r2SCAN predicts that an interstitial H atom adjacent to P at the Si position in zircon (ZrSiO4) (charge 0, Cs symmetry, local vibrational mode: the highest of 5, mainly a stretch of P-H) has a fractional contribution of the defect's hydrogen atom to the kinetic energy of the mode of 0.98 and an angle between the c axis and the displacement of the defect H atom of 61 deg.

r2SCAN predicts that Sn at the In position adjacent to N at the O position in bixbyite In2O3 (charge 0, C1 symmetry, local vibrational mode: the only one) has a fractional contribution of the defect's nitrogen atom to the kinetic energy of the mode of 0.83 and a vibration angle of the defect's N atom from a ⟨110⟩ direction of 10 deg.

r2SCAN predicts that Si at the Ge position in α-quartz GeO2 (space group P3121) (charge 0, C2 symmetry, local vibrational mode: the 5th highest of 10, in a phonon gap) has a fractional contribution of the defect's silicon atom to the kinetic energy of the mode of 0.34, a KE(O)/KE(mode) for O at 1.62 Å from defect Si (higher ratio of 2 such atoms) of 0.16, a fractional contribution to the mode's kinetic energy from the smaller contributor of 2 oxygen atoms 1.62 Å from the defect's silicon of 0.15, a KE(O)/KE(mode) for O at 1.63 Å from defect Si (higher ratio of 2 such atoms) of 0.10, a fractional contribution to the mode's kinetic energy from the smaller contributor of 2 oxygen atoms 1.63 Å from the defect's silicon of 0.07 and a normalized kinetic energy distribution (KED) weight of the Ge atom contributing most to the mode out of 4 nearby of 0.04.

r2SCAN gives C at the Al position adjacent to C at the Al position in alpha-Al2O3 (charge -2, Ci symmetry, local vibrational mode: the 2nd highest of 5, shared by the defect's C and C) a fraction of the mode's kinetic energy on one of the two C atoms of the defect of 0.28, a fraction of the mode's kinetic energy on the other of the two defect C atoms of 0.28, a KE(O)/KE(mode) for O at 1.31 Å from defect C (higher ratio of 2 such atoms) of 0.21, a fractional contribution to the mode's kinetic energy from the smaller contributor of 2 oxygen atoms 1.31 Å from the defect's carbon of 0.21 and an inclination to the c axis of the motion of the other atom of the defect's carbon pair of 26 deg.

r2SCAN gives Si at the In position adjacent to Mg at the In position in zinc-blende InP (charge 0, Cs symmetry, local vibrational mode: the 11th highest of 12 found about its light atoms, in a phonon gap) (remark: further local modes may be missing) a fractional contribution of the defect's magnesium atom to the kinetic energy of the mode of 0.23, a squared amplitude of the normalised mass-weighted eigenvector on a P atom 2.51 Å from the defect Mg, larger of 2 such values of 0.10, a fractional contribution of the defect's silicon atom to the kinetic energy of the mode of 0.07, a fraction of the mode's kinetic energy on a nearby In atom of 0.07, a fraction of the mode's kinetic energy on a P atom 2.51 Å from the defect's Mg atom (smaller fraction of 2 such atoms) of 0.07 and a squared amplitude of the normalised mass-weighted eigenvector on a P atom 2.32 Å from the defect Si, larger of 2 such values of 0.06.

r2SCAN predicts that F at the N position adjacent to Be at the Ga position in wurtzite GaN (charge -1, C1 but nearly Cs symmetry, local vibrational mode: the highest of 4) (remark: may lie within the host's longitudinal optical band) has a KE(N)/KE(mode) for N at 1.75 Å from defect Be (higher ratio of 2 such atoms) of 0.26, a fractional contribution to the mode's kinetic energy from the smaller contributor of 2 nitrogen atoms 1.75 Å from the defect's beryllium of 0.21, a fractional contribution of the defect's beryllium atom to the kinetic energy of the mode of 0.18 and a normalized kinetic energy distribution (KED) weight in the mode for a neighboring N atom 1.83 Å away from the defect's Be of 0.05.

r2SCAN predicts that an interstitial H atom adjacent to an Al monovacancy in rhombohedral AlLaO3 (charge -2, C1 symmetry, local vibrational mode: the only one, mainly a stretch of O-H) (remark: the structure changed as it relaxed) has a fractional contribution of the defect's hydrogen atom to the kinetic energy of the mode of 0.94, a normalized kinetic energy distribution (KED) weight in the mode for a neighboring O atom 0.98 Å away from the defect's H of 0.06 and an angle between the c axis and the displacement of the defect H atom of 64 deg.

r2SCAN gives a F interstitial adjacent to a Ca monovacancy in fluorite CaF2 (charge -1, C3v symmetry, local vibrational mode: the only one, mainly a stretch of F-F) (remark: the structure may be metastable in r2SCAN) a fractional contribution of the defect's fluorine atom to the kinetic energy of the mode of 0.50, a modal KE fraction (F neighbor, 1.41 Å from defect F) of 0.50 and a vibration angle of the defect's F atom from a ⟨111⟩ direction of 1 deg.

r2SCAN predicts that Ti on Hf's site next to interstitial N in monoclinic HfO2 (space group P21/c) (charge +2, C1 symmetry, local vibrational mode: the highest of 2) has a fractional contribution of the defect's nitrogen atom to the kinetic energy of the mode of 0.62, a normalized kinetic energy distribution (KED) weight in the mode for a neighboring O atom 1.36 Å away from the defect's N of 0.24 and a normalized kinetic energy distribution (KED) weight in the mode for a neighboring O atom 1.37 Å away from the defect's N of 0.14.

r2SCAN gives a Ga monovacancy adjacent to Si at the Ga position in cubic GaP (charge 0, Cs symmetry, local vibrational mode: the 2nd highest of 4) (remark: the ground state's spin is unsure) a fractional contribution of the defect's silicon atom to the kinetic energy of the mode of 0.54, a squared amplitude of the normalised mass-weighted eigenvector on a P atom 2.30 Å from the defect Si, larger of 2 such values of 0.20, a fraction of the mode's kinetic energy on a P atom 2.30 Å from the defect's Si atom (smaller fraction of 2 such atoms) of 0.19 and a vibration angle of the defect's Si atom from a ⟨110⟩ direction of 1 deg.

r2SCAN gives an interstitial H atom adjacent to Mg at the Ga position in zinc-blende GaAs (charge 0, Cs symmetry, local vibrational mode: the highest of 5, mainly a stretch of As-H) (remark: the cell may be too small) a fractional contribution of the defect's hydrogen atom to the kinetic energy of the mode of 0.99 and a vibration angle of the defect's H atom from a ⟨111⟩ direction of 10 deg.

r2SCAN predicts that an interstitial O atom adjacent to B at the Ge position in zinc-blende SiGe (space group F-43m) (an ordered alloy, charge -1, Cs symmetry, local vibrational mode: the 2nd highest of 11) has a fractional contribution of the defect's boron atom to the kinetic energy of the mode of 0.60, a fractional contribution to the mode kinetic energy from a Si neighbour 1.59 Å away from the O of the defect of 0.34, a fractional contribution of the defect's oxygen atom to the kinetic energy of the mode of 0.05 and a vibration angle of the defect's B atom from a ⟨111⟩ direction of 5 deg.

r2SCAN predicts that an interstitial H atom adjacent to Ti at the Hf position in ZrHfO4 (space group Pc) (polar orthorhombic phase, Hf and Zr in alternate (001) planes, charge 0, C1 symmetry, local vibrational mode: the highest of 3, mainly a stretch of O-H) has a fractional contribution of the defect's hydrogen atom to the kinetic energy of the mode of 0.94 and a normalized kinetic energy distribution (KED) weight in the mode for a neighboring O atom 0.97 Å away from the defect's H of 0.06.

r2SCAN predicts that Al on Y's site next to Zr on Y's site in cubic Y2O3 (space group Ia-3) (charge +1, C1 symmetry, local vibrational mode: the highest of 2 found about its light atoms, mainly a stretch of O-Al) (remark: the structure may be metastable in r2SCAN) has a normalized kinetic energy distribution (KED) weight in the mode for a neighboring O atom 1.81 Å away from the defect's Al of 0.47, a fractional contribution of the defect's aluminum atom to the kinetic energy of the mode of 0.26, a normalized kinetic energy distribution (KED) weight in the mode for a neighboring O atom 1.82 Å away from the defect's Al of 0.06 and a vibration angle of the defect's Al atom from a ⟨110⟩ direction of 5 deg.

r2SCAN predicts that a N interstitial in c-BN (charge 0, D2 but nearly D2d symmetry, local vibrational mode: the 2nd highest of 2) (remark: may lie within the host's longitudinal optical band) has a fractional contribution of the defect's nitrogen atom to the kinetic energy of the mode of 0.44, a squared amplitude of the normalised mass-weighted eigenvector on a B atom 1.43 Å from the defect N, larger of 2 such values of 0.23, a fraction of the mode's kinetic energy on a B atom 1.43 Å from the defect's N atom (smaller fraction of 2 such atoms) of 0.23 and a vibration angle of the defect's N atom from a ⟨110⟩ direction of 5 deg.

r2SCAN gives a La monovacancy adjacent to N at the O position in hexagonal La2O3 (space group P-3m1) (charge +4, at a 4-fold site of O, C1 symmetry, local vibrational mode: the 2nd highest of 6) a fractional contribution of the defect's nitrogen atom to the kinetic energy of the mode of 0.69, a KE(O)/KE(mode) for O at 1.24 Å from defect N (higher ratio of 2 such atoms) of 0.11, a fractional contribution to the mode's kinetic energy from the smaller contributor of 2 oxygen atoms 1.24 Å from the defect's nitrogen of 0.10, a normalized kinetic energy distribution (KED) weight in the mode for a neighboring O atom 1.28 Å away from the defect's N of 0.09 and an angle between the c axis and the displacement of the defect N atom of 35 deg.

r2SCAN predicts that an interstitial H atom adjacent to In at the Zn position in zinc-blende ZnSe (space group F-43m) (charge 0, C3v symmetry, local vibrational mode: the highest of 2, mainly a stretch of In-H) has a fractional contribution of the defect's hydrogen atom to the kinetic energy of the mode of 0.99 and a vibration angle of the defect's H atom from a ⟨111⟩ direction of 0 deg.

r2SCAN gives C at the O position in MgO (space group Fm-3m) (charge +4, C3v symmetry, local vibrational mode: the highest of 2) a fractional contribution of the defect's carbon atom to the kinetic energy of the mode of 0.73, a fractional contribution to the mode's kinetic energy from the largest contributor of 3 oxygen atoms 1.47 Å from the defect's carbon of 0.08, a mode kinetic energy fraction on O at 1.47 Å from the defect C atom (2nd highest value among 3 such neighbors) of 0.07, a KE(O)/KE(mode) for O at 1.47 Å from defect C (3rd highest ratio of 3 such atoms) of 0.07 and a vibration angle of the defect's C atom from a ⟨111⟩ direction of 1 deg.

r2SCAN predicts that an interstitial H atom adjacent to Mo at the W position in 2H-WS2 (2H polytype, at the measured lattice, charge 0, Cs symmetry, local vibrational mode: the highest of 4, mainly a stretch of S-H) has a fractional contribution of the defect's hydrogen atom to the kinetic energy of the mode of 0.98, a normalized kinetic energy distribution (KED) weight in the mode for a neighboring S atom 1.40 Å away from the defect's H of 0.02 and an angle between the c axis and the displacement of the defect H atom of 46 deg.

r2SCAN predicts that B on Si's site next to Ti on Hf's site in HfSiO4 (space group I41/amd) (charge -1, C2v symmetry, local vibrational mode: the 3rd highest of 4, in a phonon gap) has a fractional contribution of the defect's boron atom to the kinetic energy of the mode of 0.65, a KE(O)/KE(mode) for O at 1.52 Å from defect B (higher ratio of 2 such atoms) of 0.07, a fractional contribution to the mode's kinetic energy from the smaller contributor of 2 oxygen atoms 1.52 Å from the defect's boron of 0.07, a KE(O)/KE(mode) for O at 1.48 Å from defect B (higher ratio of 2 such atoms) of 0.03, a fractional contribution to the mode's kinetic energy from the smaller contributor of 2 oxygen atoms 1.48 Å from the defect's boron of 0.03 and a fraction of the mode's kinetic energy on a nearby Ti atom of 0.02.

r2SCAN gives C on As's site next to interstitial H in zinc-blende AlAs (space group F-43m) (charge -2, C2v symmetry, local vibrational mode: the 14th highest of 14, mostly of atoms other than the defect's H and C, in a phonon gap) a KE(Al)/KE(mode) for Al at 1.79 Å from defect H (higher ratio of 2 such atoms) of 0.19, a fractional contribution to the mode's kinetic energy from the smaller contributor of 2 aluminum atoms 1.79 Å from the defect's hydrogen of 0.18, a KE(Al)/KE(mode) for Al at 1.98 Å from defect C (higher ratio of 2 such atoms) of 0.07, a fractional contribution of the defect's carbon atom to the kinetic energy of the mode of 0.06 and a fractional contribution to the mode's kinetic energy from the smaller contributor of 2 aluminum atoms 1.98 Å from the defect's carbon of 0.03.

r2SCAN gives Ag on Cd's site next to interstitial H in zinc-blende CdTe (space group F-43m) (charge 0, C3v symmetry, local vibrational mode: the highest of 2, mainly a stretch of Te-H) a fractional contribution of the defect's hydrogen atom to the kinetic energy of the mode of 0.99 and a vibration angle of the defect's H atom from a ⟨111⟩ direction of 0 deg.

r2SCAN gives a N substitutional adjacent to an Al substitutional in α-Ge (at the measured lattice, charge 0, C3v symmetry, local vibrational mode: the 3rd highest of 4, shared by the defect's N and Al, 2-fold degenerate) a fractional contribution of the defect's aluminum atom to the kinetic energy of the mode of 0.59, a fractional contribution of the defect's nitrogen atom to the kinetic energy of the mode of 0.13, a largest single-atom fractional contribution to the mode kinetic energy among the 3 Ge neighbors 2.52 Å away from the Al of the defect of 0.07, a fraction of the mode's kinetic energy on a Ge atom 2.52 Å from the defect's Al atom (2nd largest fraction among 3 such atoms) of 0.07 and a squared amplitude of the normalised mass-weighted eigenvector on a Ge atom 2.52 Å from the defect Al, 3rd largest of 3 such values of 0.07.

r2SCAN predicts that a Si-on-C antisite adjacent to S at the C position in 4H-SiC (4H polytype, charge 0, C1 symmetry, local vibrational mode: the 3rd highest of 3, in a phonon gap) has a fractional contribution of the defect's silicon atom to the kinetic energy of the mode of 0.40, a fraction of the mode's kinetic energy on one Si atom 2.15 Å from the defect Si atom of 0.21, a fraction of the mode's kinetic energy on one Si atom 2.13 Å from the defect Si atom of 0.16 and an angle between the c axis and the displacement of the defect Si atom of 29 deg.

r2SCAN gives Li at the Zn position in wurtzite ZnO (space group P63mc) (charge -1, C3v symmetry, local vibrational mode: the highest of 2, 2-fold degenerate, in a phonon gap) a fractional contribution to the mode's kinetic energy from the largest contributor of 3 oxygen atoms 1.97 Å from the defect's lithium of 0.17, a mode kinetic energy fraction on O at 1.97 Å from the defect Li atom (2nd highest value among 3 such neighbors) of 0.16, a KE(O)/KE(mode) for O at 1.97 Å from defect Li (3rd highest ratio of 3 such atoms) of 0.16, a fractional contribution of the defect's lithium atom to the kinetic energy of the mode of 0.12, a normalized kinetic energy distribution (KED) weight of the Zn atom contributing most to the mode out of 3 nearby of 0.04 and a fractional contribution of a nearby zinc atom to the kinetic energy of the mode (2nd highest of 3 such contributions) of 0.04.

r2SCAN gives Al on Sn's site next to N on O's site in rutile SnO2 (space group P42/mnm) (charge +4, C1 symmetry, local vibrational mode: the 3rd highest of 6 found about its light atoms, mainly a stretch of O-Al) (remark: the defect has a further local mode, which wasn't calculated) a normalized kinetic energy distribution (KED) weight in the mode for a neighboring O atom 1.72 Å away from the defect's Al of 0.56, a fractional contribution of the defect's aluminum atom to the kinetic energy of the mode of 0.29, a fraction of the mode's kinetic energy on a nearby O atom of 0.07 and an angle between the c axis and the displacement of the defect Al atom of 90 deg.

r2SCAN gives Ge at the Zr position adjacent to C at the O position in monoclinic ZrO2 (charge +4, at a 3-fold site of O, C1 symmetry, local vibrational mode: the 3rd highest of 3) a normalized kinetic energy distribution (KED) weight in the mode for a neighboring O atom 1.28 Å away from the defect's C of 0.40, a normalized kinetic energy distribution (KED) weight in the mode for a neighboring O atom 1.26 Å away from the defect's C of 0.35 and a fractional contribution of the defect's carbon atom to the kinetic energy of the mode of 0.21.

r2SCAN gives a N interstitial adjacent to B at the Al position in w-AlN (charge +1, Cs symmetry, local vibrational mode: the 2nd highest of 2, mostly of atoms other than the defect's N and B, in a phonon gap) (remark: the ground state's spin is unsure) a KE(N)/KE(mode) for N at 1.61 Å from defect B (higher ratio of 2 such atoms) of 0.19, a normalized kinetic energy distribution (KED) weight in the mode for a neighboring N atom 1.64 Å away from the defect's B of 0.18, a fractional contribution to the mode's kinetic energy from the smaller contributor of 2 nitrogen atoms 1.61 Å from the defect's boron of 0.11 and a fractional contribution of the defect's boron atom to the kinetic energy of the mode of 0.02.

r2SCAN gives an interstitial H atom adjacent to Sn at the In position in CuAu-type GaInAs2 (In and Ga in alternate (001) planes (the real alloy is mostly random), charge 0, Cs symmetry, local vibrational mode: the highest of 3, mainly a stretch of Sn-H) a fractional contribution of the defect's hydrogen atom to the kinetic energy of the mode of 0.99 and an angle between the c axis and the displacement of the defect H atom of 59 deg.

r2SCAN gives Te at the Sb position adjacent to Si at the Sb position in zinc-blende GaSb (space group F-43m) (charge 0, Cs symmetry, local vibrational mode: the highest of 3) a fractional contribution of the defect's silicon atom to the kinetic energy of the mode of 0.80, a fractional contribution to the mode kinetic energy from a Ga neighbour 2.42 Å away from the Si of the defect of 0.10, a squared amplitude of the normalised mass-weighted eigenvector on a Ga atom 2.43 Å from the defect Si, larger of 2 such values of 0.04, a fraction of the mode's kinetic energy on a Ga atom 2.43 Å from the defect's Si atom (smaller fraction of 2 such atoms) of 0.04 and a vibration angle of the defect's Si atom from a ⟨100⟩ direction of 15 deg.

r2SCAN predicts that N at the S position adjacent to Cl at the S position in 2H-MoS2 (2H polytype, at the measured lattice, charge -1, Cs symmetry, local vibrational mode: the 2nd highest of 4) has a fractional contribution of the defect's nitrogen atom to the kinetic energy of the mode of 0.92, a squared amplitude of the normalised mass-weighted eigenvector on a Mo atom 2.00 Å from the defect N, larger of 2 such values of 0.03, a fraction of the mode's kinetic energy on a Mo atom 2.00 Å from the defect's N atom (smaller fraction of 2 such atoms) of 0.02 and an angle between the c axis and the displacement of the defect N atom of 88 deg.

r2SCAN gives an interstitial Li atom in β-Ga2O3 (charge +1, Cs symmetry, local vibrational mode: the only one, mainly a stretch of O-Li) a fractional contribution of the defect's lithium atom to the kinetic energy of the mode of 0.77 and a normalized kinetic energy distribution (KED) weight in the mode for a neighboring O atom 1.74 Å away from the defect's Li of 0.14.